With hybrid DFT (HSE06), we obtain for MoAlB4 (space group P6/mmm) (under uniaxial strain of -0.8% in the [1-100] direction) a V/N of 8 Å^3/atom.